We ran r2SCAN+rVV10//rev-vdW-DF2 on the reaction CH2C(CH)CH* → CH2C(C)CH* + H* on Ru/Si-terminated CsCl-type RuSi(110) (remark: the same calculation in rev-vdW-DF2 missed its lab check) and found that its activation barrier relative to the adsorbed reactant is 0.66 eV.

When an O atom (bonded to 3 In and 1 Zn; 3.43 Å from the defect) at an O vacancy holding one H (charge +1; as H on metal; the missing O was bonded to 2 In and 1 Zn; nearest metals In at 2.0 Å, Zn at 2.1 Å, In at 2.1 Å, Ga at 3.5 Å and In at 3.5 Å) in a-InGaZnO (In:Ga:Zn = 4:2:3) is calculated with DFT-r2SCAN (remark: not checked against measurements; a learned potential made the glass; without the cell's charged background, about 0.2 eV higher per unit of positive charge; with the core hole its sign may differ), the O 1s binding energy shift in the initial-state approximation, relative to the O mean in the pristine film is 0.10 eV and the ΔEB(O 1s, initial state) with respect to the same site in the defect-free cell is 0.08 eV.

We ran LC-ωPBE-D3(BJ)/SMD//B3LYP-D4 on the aqueous HF2⁻ etch step that breaks the Si-O bond of Si(OH)3-OB(OH)3⁻ (borosilicate glass model cluster) (3 further explicit waters, etchant at 1 mol/L, associative path) (remark: this method missed its lab check; continuum solvation is poor at so high a charge) and found that its relative Gibbs energy of the pre-reactive complex (25 °C, separated reactants as zero) is 11.6 kJ mol⁻¹, its relative Gibbs energy of TS1 (Si-F formation, 25 °C, separated reactants taken as zero) is 63.9 kJ mol⁻¹, its Gibbs free energy of the intermediate (adduct) relative to the separated reactants at 25 °C is 54.0 kJ mol⁻¹, its ΔG‡ of TS2 (Si–O scission with 2 H transfers, 25 °C) measured from the separated reactants is 58.7 kJ mol⁻¹ and its Gibbs energy ΔG of the post-reactive complex relative to the reactants at infinite separation (25 °C) is 13.8 kJ mol⁻¹.

We ran r2SCAN+rVV10 on zinc blende AlN co-doped with 4.17% Ca and 2.08% V on the cation sites (stress-free, one quasi-random Al45Ca2VN48 cell) and found that its mean qB(Al) is 2.49 e, its mean qB(V) is 2.00 e, its mean qB(Ca) is 1.40 e and its mean qB(N) is -2.43 e.

When polar orthorhombic (Pca21) HfO2 with Y on 12.5% of the cation sites and compensating vacancies on 3.12% of the O sites, with the dopants clustered on neighbouring sites (stress-free, Hf28Y4O62 cell, single domain, axis 1 the long one and 3 along the polarization as counted from fluorite) is calculated with DFT-r2SCAN (remark: not checked against measurements), the C44 is 75 GPa, the C55 is 59 GPa and the C66 is 100 GPa.

We ran r2SCAN+rVV10 on zinc blende GaN co-doped with 25% Ca and 25% Si on the cation sites (stress-free, one quasi-random Ga24Ca12Si12N48 cell) (remark: not checked against measurements) and found that its energy above the wurtzite phase is 82.9 meV per formula unit.

When the gas-phase reaction Si(CH3)2(N(CH3)2)2 + SiH(OSiH3)3 → SiH(CH3)2(N(CH3)2) + Si(OSiH3)3(N(CH3)2) (second reactant: a molecular model of a hydride; surface modeled: silica) is calculated with transition-state theory with Eckart tunneling on r2SCAN-D4//ωB97X-D3(BJ) (remark: not checked against measurements), the base-10 logarithm of the limiting high-pressure rate constant k∞ in cm³ molecule⁻¹ s⁻¹ at 100 °C is -31.1, the base-10 logarithm of the limiting high-pressure rate constant k∞ in cm³ molecule⁻¹ s⁻¹ at 200 °C is -28.2, the base-10 logarithm of the limiting high-pressure rate constant k∞ in cm³ molecule⁻¹ s⁻¹ at 300 °C is -26.3 and the base-10 logarithm of the limiting high-pressure rate constant k∞ in cm³ molecule⁻¹ s⁻¹ at 400 °C is -24.9.

We ran PBE0-D3(BJ)//ωB97X-D3(BJ) (ωB97X-V for some structures) on the reactant complex of the gas-phase ligand exchange Ni(tmeda)Cl2 + Si2H6 → NiH(tmeda)Cl + SiH3SiH2Cl (triplet; tmeda: tetramethylethylenediamine) (remark: not checked against measurements) and found that its 298 K enthalpy referenced to the isolated reactants is -22.2 kJ mol⁻¹.

When the gas-phase reaction SnMe3Et → SnMe3 + Et is calculated with CCSD(T)//PBE0-D3(BJ), the BDE at 298 K is 278.3 kJ mol⁻¹.

When the removal of one surface atom as AlF3(g) on initially bare (10-10)-oriented AlN after a surface uptake of 9.7 × 10¹⁴ HF/cm² (0.93 nm² cell) is calculated with RPBE//r2SCAN+rVV10 (remark: not checked against measurements; a rebuilt layer, which a real surface needn't reach; an upper bound), the E_removal (easiest site found, any ligands from the surface) is 1.73 eV.

When TiO2 in the rutile structure ((100) film clamped to the lattice of RhO2, space group Pnn2, the ideal rutile cell's axes, single domain at 0 K and fixed strain) is calculated with DFT (LDA) (remark: the same calculation in r2SCAN+rVV10 missed its lab check; the cell is polar, so this may be a frozen ferroelectric's response; undoped rutile TiO2 comes out much too soft), the orientationally averaged static dielectric constant is 122, the out-of-plane static dielectric constant is 138, the static dielectric tensor component εaa is 138, the static dielectric constant along b is 115 and the static εr along c is 114.

We ran LAK on r2SCAN geometries on an O atom (bonded to 4 In; 2.78 Å from the defect) at an O vacancy holding two H (charge 0; as two H on metals; the missing O was bonded to 1 In and 3 Zn; nearest metals Zn at 1.9 Å, Zn at 2.1 Å, In at 2.1 Å, Zn at 2.8 Å and Zn at 3.3 Å) in a-InGaZnO (In:Ga:Zn = 3:1:1) (remark: such values missed their lab check; a learned potential made the glass) and found that its ¹⁷O C_Q is 1.68 MHz.

We ran r2SCAN+rVV10 on α-cristobalite SiO2(101) featuring 4.9 non-geminal silanols per nm², after F-for-OH exchange of 1.2 per nm² (1.63 nm² cell) and found that its mean Bader charge before modification of surface Si bonded to 1 F of the added atoms is 3.35 e, its Q_Bader (mean, after modification) of surface Si bonded to 1 added F is 3.37 e, its avg. Si-O back bond length, surface before modification, intact bonds, surface Si with 1 added F is 1.618 Å and its average backbond length to O after the modification for surface Si bound to 1 of the added F (intact backbonds only) is 1.609 Å.

We ran DFT-r2SCAN on the vacancy-H pair (V(Ge)–H(i)) in Ge-I (at the measured lattice, charge -3, C3v symmetry, local vibrational mode: the highest of 2, mainly a stretch of Ge-H) (remark: the cell may be too small) and found that its deuterium isotopic shift Δν in the harmonic approximation (D substituted for the defect H) is -581.2 cm⁻¹ and its harmonic H/D frequency ratio with the defect's H replaced by D is 1.405.

When gaseous CrOCl3⁻ (triplet, anion of: trichlorooxochromium) is calculated with B2GP-PLYP-D3(BJ)//ωB97X-D3(BJ) (remark: the singlet is spin-contaminated, so the true gap is probably about twice this), the ΔE_elec(singlet − triplet) is 0.35 eV.

When W at the Al position in ZrAl3 (I4/mmm) (the 4d Al site, D023 structure) is calculated with PBEsol + defect scattering theory (remark: not checked against measurements), the Δρ0,avg/c in the dilute limit is 70.3 μΩ cm per at.%.

When Hf(N(CH3)2)2Cp adsorbed on Si-terminated HfSi(210) (axes b < c < a) is calculated with RPBE//rev-vdW-DF2 (remark: the same calculation in rev-vdW-DF2 missed its lab check), the ΔE_form (ref. Hf(s), CH4(g), NH3(g), H2(g)) is 8.86 eV.

When the etch step *InF + *O + HF(g) + H2O(g) → *InF-F + *O-H + H2O(g) (HF splitting its H-F bond over InF and O, with H2O as the proton's relay) on fluorinated bixbyite In2O3(111), with 3.4 bridging F per nm² (at a site with one In that starts bonded to O at 2.15, O at 2.16, O at 2.20, O at 2.25, O at 2.27 and F at 2.28 Å, 1.78 nm² cell) is calculated with HSE06-D3(BJ)//r2SCAN+rVV10 (remark: not checked against measurements), the ΔE_ads of the co-adsorbed reactant pair (negative if favorable) is -2.15 eV.

When the recoil ejection of Al from the surface of Al(110) without adsorbates (kick along the outward normal to the Al atom, which has 7 Al-Al bonds to the surface and is outermost, 0.90 nm² cell at 0 K, one trajectory after a recoil of 4.102 eV) is calculated with r2SCAN molecular dynamics, the normal component of the Al kinetic energy after 9.73 fs is 3.74 eV, the normal component of the Al kinetic energy after 20.57 fs is 3.11 eV, the normal component of the Al kinetic energy after 30.44 fs is 2.63 eV, the normal component of the Al kinetic energy after 43.45 fs is 2.11 eV, the normal component of the Al kinetic energy after 58.16 fs is 1.58 eV and the normal component of the Al kinetic energy after 72.36 fs is 1.17 eV.

We ran optB88-vdW//rev-vdW-DF2 on the reaction TaCl5* + AlCl3* → AlCl4* + TaCl4* on Al-terminated Al3Ta(110) (remark: this method puts whole depositions too far uphill; the program warned about an electronic state) and found that its reaction energy at infinite separation of the adsorbed species is -0.75 eV.

We ran RPBE on substitutional Hf on the Si sublattice paired with a single Si vacancy in HfSi2 (Cmcm) (remark: the same calculation in r2SCAN missed its lab check on diffusion in compounds) and found that its migration barrier along the a axis is 1.26 eV, its activation energy for diffusion along a (formation + migration), stoichiometric crystal at 300 °C is 4.88 eV, its diffusion barrier along [100] with the lowest metastable state along the pathway as the energy zero is 1.11 eV, its activation energy for migration along [010] is 2.03 eV, its activation energy Q for diffusion ∥ b, defect formation energy plus migration barrier, stoichiometric compound at 300 °C is 5.65 eV and its migration energy along the c axis is 1.12 eV.

We ran r2SCAN+rVV10 on rescaled rev-vdW-DF2 geometries on the Si-terminated C54-TiSi2(111) surface with one Si atom at 4.4 Å depth replaced by Pd (axes a < b < c) (remark: the same calculation in rev-vdW-DF2 missed its lab check on pure metals; the clean surface is partly reconstructed) and found that its Pd_Si defect formation energy with chemical potentials from solid Pd and solid Si is 0.74 eV.

When La at the position of one Al atom in amorphous Al2O3 between Ru(0001) electrodes (8.9 Å from the electrode's outer plane at interface 2, in the amorphous Al2O3, at a site bonded to 4 O, 10.5×10¹³ per cm²) is calculated with DFT-HSE06 (remark: one site in one model; the defect moves or rebonds away from this site; run without spin), the charge state at the electrode Fermi level is 0.00 e, the number of electrons transferred from the defect to the electrode (Bader) is 0.08, the shortest interatomic distance from the La atom to a bonded neighbor, O is 2.29 Å and the Bader charge of the La atom is 2.26 e.

When gaseous SnBr2I⁻ (singlet, anion of: dibromoiodotin) is calculated with ωB97X-D3(BJ), the Hirshfeld charge of the tin atom is 0.12 e, the Hirshfeld (stockholder) charge of each Br atom is -0.37 e and the Hirshfeld charge of the iodine atom is -0.37 e.